First-principles data

Formula  Symmetry  Case  Theory  Result
In2SeS  P3m1  sheet, 2 layers  PBE+D3(BJ)  mean distance to the nearest neighbour 2.599 Å; height between the outermost atoms 13.39 Å; mean spacing of the layers 8.020 Å
V6HgGe  Pm-3  neutral mercury on the germanium site, cell size N_atoms = 32  DFT (PBEsol)  density of states within about 0.4 eV of the Fermi level 1.288 states/eV per atom; largest spin moment on one atom 0.000 μB